DFT results

crystal	symmetry	method	ΔE_mix vs. C2/m La2NSeF and C2/m Lu2NSeF [meV/atom]
La3LuN2Se2F2	Cm, no. 8	r²SCAN+SOC	54.63